non-crystalline In-Ga oxide of metal composition In:Ga = 3:1, O atom (bonded to 4 In at 2.07 to 2.60 Å), no defects, quench #2 | r2SCAN meta-GGA (remark: such values missed their lab check; a learned potential made the glass; the sign means little, as η is near 1) | quadrupole coupling C_Q of ¹⁷O: 2.93 MHz | field-gradient asymmetry η: 0.99
amorphous phase of In-Ga-Zn-O with 2:2:1 cation stoichiometry, O atom (bonded to 4 In at 2.11 to 2.28 Å), no defects, quench #7 | HSE06 on r²SCAN geometries (remark: such values missed their lab check; a learned potential made the glass; the sign means little, as η is near 1) | quadrupole coupling C_Q of ¹⁷O: 2.06 MHz